| Crystal | Symmetry | Case | Theory | Remark | Result |
|---|---|---|---|---|---|
| Hg8Cd7PdO16 | C2/m | no spin | HSE | - | calculated Eg^dir 2.00 eV; density ρ 8.85 g/cm3 |
| α-zinc metaphosphate | No. 15 | (110)-oriented surface | r2SCAN+rVV10 | - | χ (semilocal DFT) 2.47 eV; VBM depth below vacuum (semi-local functional) 8.18 eV |
| CaHf2N3 | P-3m1 | (0001) surface | r²SCAN | - | specific surface energy 1.71 J/m² |
| Rh4SnSb | No. 26 | - | r²SCAN | - | atomic volume 15.9 Å³/atom |
| TlPrS2 | No. 166 | - | r2SCAN+rVV10 | - | density ρ 6.05 g/cm3; decomposition energy ΔEd (compound minus competing phases) -5 meV per atom |
| FeSi26C27 | No. 216 | - | r²SCAN | - | largest atomic magnetic moment 2.99 μB; magnetic polarization J 0.08 T; absolute spin polarisation at the Fermi level 100 %; min(E_non-FM) − EFM 11 meV per magnetic atom |
| BaGe7N10 | No. 7 | - | HSE | - | calculated Eg^dir 3.94 eV; calculated band gap in the presence of spin-orbit coupling 3.85 eV; density ρ 5.21 g/cm3; decomposition energy ΔEd (compound minus competing phases) 30 meV per atom |
| spinel CuRh2S4 | Fd-3m | - | r2SCAN+rVV10 | - | elongation of the crystal's equilibrium form 1; equilibrium crystal shape (ECS) flatness 1; ⟨γ⟩_Wulff 1.147 J/m²; nanoparticle formation energy (size 5 nm) -0.434 eV atom⁻¹; equilibrium crystal shape (ECS) sphericity Ψ 0.97 |
| Li3CeBi2 | No. 164 | - | r2SCAN+rVV10 | - | largest atomic magnetic moment 1.08 μB; magnetic polarization J 0.00 T; min(E_non-FM) − EFM -4 meV per magnetic atom |
| K2NiF4-type Sr2VO4 | - | - | r²SCAN | - | elongation of the crystal's equilibrium form 1; equilibrium crystal shape (ECS) flatness 1.27; ⟨γ⟩_Wulff 0.94 J/m²; nanoparticle formation energy (size 5 nm) -2.942 eV atom⁻¹; equilibrium crystal shape (ECS) sphericity Ψ 0.91; area fraction of {001} facets in the Wulff shape 30 % |
| Sc5CN4 | No. 87 | - | r²SCAN | - | density ρ 4.18 g/cm3; decomposition energy ΔEd (compound minus competing phases) 101 meV per atom; cohesive energy 6.45 eV atom⁻¹; electronic DOS g(EF) 0.28 per eV per atom |
| B2 ScAl | No. 221 | (100)-oriented surface | r²SCAN | - | specific surface energy 1.61 J/m² |
| Tm2InTe | P4/mmm | - | r2SCAN+rVV10 | - | B0 68 GPa |
| Sc5ZrN6 | C2/m | - | r²SCAN | - | density ρ 4.83 g/cm3; decomposition energy ΔEd (compound minus competing phases) -8 meV per atom; cohesive energy 6.73 eV atom⁻¹; electronic DOS g(EF) 0.13 per eV per atom |
| Ba2MgO3 | No. 71 | - | G0W0 with the Bethe-Salpeter equation (from r2SCAN) | estimated for the indirect exciton, with the direct one at 3.02 eV | calculated optical band gap (G0W0-BSE) 2.81 eV |
| BaSn2P2 | No. 166 | (0001)-oriented surface | r2SCAN+rVV10 | - | ionization potential 4.10 eV |
| Ra5YO6 | No. 12 | (131)-oriented surface | r²SCAN | - | specific surface energy 0.30 J/m² |
| Ni2GeSi | No. 11 | (011)-oriented surface, nonmagnetic calculation | r2SCAN+rVV10 | - | work function φ 4.83 eV |
| BeSnP2 | I-42d | - | an optimally tuned hybrid (PBE-based) | - | tuned percentage of short-range HF exchange 21.4 %; ⟨r²⟩ − ⟨r⟩² of the Wannier function used for tuning 7.75 Å² |
| thortveitite (scandium disilicate) | No. 12 | - | r2SCAN+rVV10 | - | ⟨γ⟩_Wulff 1.38 J/m²; Wulff area fraction of the main facet family 42 %; equilibrium crystal shape (ECS) flatness 1.3; elongation of the crystal's equilibrium form 1.091; equilibrium crystal shape (ECS) sphericity Ψ 0.90; nanoparticle formation energy (size 5 nm) -3.359 eV atom⁻¹ |
| Ge2MoO6 | No. 15 | - | r2SCAN+U | - | heat of formation -1.85 eV atom⁻¹ |
| BaBi2O4 | No. 12 | nitrogen interstitial (N_i) | r2SCAN+rVV10, against HSE06's band edges | - | donor energy level below the bottom of the conduction band 1.77 eV; acceptor ionisation energy (EA − EV) 2.61 eV; ionization energy of the deepest defect level, measured from the nearer band edge 1.77 eV |
| Mg4Hg3CdSi8P16 | No. 82 | - | r2SCANh | - | calculated band gap Eg 2.25 eV |
| Li3NiGa | No. 160 | - | RPA on RPBE's orbitals, for r2SCAN's lowest face | - | surface energy γ (RPA) 0.68 J/m² |